Calculated properties

| Formula | Space group | Case | Functional | Remark | Result |
|---|---|---|---|---|---|
| L12 NbZn3 | Pm-3m | (111) surface, 6.8 Å film | PBEsol | - | DOS near E$_F$ (about ±0.2 eV) 0.966 states/eV per atom |
| RhGe | Pnma | (100) surface, 5.7 Å film | PBE | doubtful | DOS near E$_F$ (about ±0.2 eV) 0.660 states/eV per atom |
| TaNb | Cmmm | - | PBEsol | - | DOS near E$_F$ (about ±0.2 eV) 1.380 states/eV per atom; Fermi-surface average of v$_F$ 5.454 10⁵ m/s |
| PdSe | P63/mmc | - | PBEsol | - | DOS near E$_F$ (about ±0.2 eV) 0.466 states/eV per atom |
| ReSTe | R3m | 2D sheet, 4 layers | rev-vdW-DF2 | - | DOS near E$_F$ (about ±0.2 eV) 0.840 states/eV per atom |
| Na$_2$MnN$_2$(11$\bar{2}$0) | P$\bar{3}$m1 | 8.9 Å film | PBEsol | - | DOS near E$_F$ (about ±0.2 eV) 0.236 states/eV per atom; spin polarization near the Fermi level 5.69 %; largest on-site spin moment 2.286 μB |
| rock-salt HfN | - | - | LDA | - | DOS near E$_F$ (about ±0.2 eV) 0.296 states/eV per atom; Fermi-surface average of v$_F$ 11.12 10⁵ m/s |
| AgAl$_3$(11$\bar{2}$0) | P$\bar{6}$m2 | 10.1 Å film | r2SCAN | - | DOS near E$_F$ (about ±0.2 eV) 0.402 states/eV per atom |
| PtNiSi(110) | F$\bar{4}$3m | 9.7 Å film | PBEsol | - | DOS near E$_F$ (about ±0.2 eV) 0.421 states/eV per atom |
| Fe3Co | Cmmm | (010) surface, 4.0 Å film | PBEsol | doubtful | DOS near E$_F$ (about ±0.2 eV) 0.983 states/eV per atom |
| WTe2 | Pmn21 | sheet, 2 layers | PBE+D3(BJ) | - | DOS near E$_F$ (about ±0.2 eV) 0.188 states/eV per atom |
| C11b WSi$_2$(001) | - | 3.9 Å film | r2SCAN | - | DOS near E$_F$ (about ±0.2 eV) 0.963 states/eV per atom |